First-principles data

* Al₂SrSi₂ (P3̄m1, No. 164): PBEsol average volume per atom 22.2 Å^3/atom
* V₂TiHfO₈ (Imm2, No. 44): r2SCAN+D3(BJ)-ATM average volume per atom 10.6 Å^3/atom
* rock salt cadmium monosulfide: r2SCAN G_H 37.15 GPa, E_Hill 96.92 GPa, elastic constant C11 134.7 GPa, elastic constant C12 56.60 GPa, elastic constant C44 35.94 GPa; vs expt.: CdS (hexagonal, P63mc): shear modulus 15 GPa (293 K, polycrystal average from single-crystal data), Young's modulus 42 GPa (293 K, polycrystal average from single-crystal data)
* CaPd₅Se (P4/mmm, No. 123): PBE near-Fermi-level density of states (DOS, window half-width ≈ 0.2 eV) 0.370 states/eV per atom
* ZnSnH6 (Imma): GLLB-SC directional harmonic mean hole mass ⟨1/m_h*⟩⁻¹ 0.468 m_0
* cesium strontium bromide (CsSrBr₃) (Pnma, No. 62): PBEsol calculated energy band gap 4.57 eV
* CsCl-type nickel monosilicide: PBEsol near-Fermi-level density of states (DOS, window half-width ≈ 0.2 eV) 0.286 states/eV per atom, ⟨v_F⟩ 6.875 10⁵ m/s, relative energy vs. the P213 polymorph 120.1 meV atom⁻¹
* tantalum(IV) carbide (TaC) (P6̄2m, No. 189): r2SCAN+SOC near-Fermi-level density of states (DOS, window half-width ≈ 0.2 eV) 0.549 states/eV per atom
* Hg₃S₂Se (P3m1, No. 156): r2SCAN E_f -0.23 eV per atom
* Ni₁₆Ti₆Si₇ (Fm3̄m, No. 225): PBE net spin moment 0.00 μB per atom
* Hf₂GeSiO₈ (I4̄m2, No. 119), sheared by +1.5% between the [110] and [001] axes: PBEsol directional harmonic mean hole mass ⟨1/m_h*⟩⁻¹ 2.796 m_0, strain-induced change in total energy 0.767 meV atom⁻¹, τ 1.435 GPa
* B₅N₂As₃ (Imm2, No. 44), using the B₅N₂P₃ cell parameters: PBE near-Fermi-level density of states (DOS, window half-width ≈ 0.2 eV) 0.023 states/eV per atom
* V₃MoW₂Si₃ (I4mm, No. 107): PBEsol average volume per atom 13.6 Å^3/atom
* β-lithium aluminide: r2SCAN average volume per atom 16.1 Å^3/atom
* ScGaN₂ (P6̄m2, No. 187): PBEsol calculated energy band gap 0.40 eV
* Pb₃NiP₄ (I4̄2m, No. 121), under biaxial strain of +1% in the (100) plane: PBE c-axis lattice parameter 12.03 angstrom, calculated density 6.337 g cm⁻³, ⟨d_NN⟩ 2.393 angstrom, shortest Pb–neighbor distance in the first coordination shell 2.720 angstrom, distance from Pb to its farthest first-shell neighbor 2.748 angstrom, out-of-plane strain normal to (100) -1.199 %